Computed values

WIr4Ag3 (I4/mmm)
functional: PET-OMat-S (machine-learned potential)
formation energy: 0.3 eV per atom